DFT results

| crystal | symmetry | theory | calculated band gap [eV] |
|---|---|---|---|
| rhombohedral Lu4SiGe3O14 | R-3m, #166 | PBEsol0 | 6.2 |
| RhAlCu4 | P4/mmm | BEEF-vdW | 0.0 |